Calculated properties

* SrAl2SiC (Cmcm): r2SCAN meta-GGA volume 18 A^3/atom
* Na₇Nb₂O₉ (P-1): r2SCAN meta-GGA volume 12 A^3/atom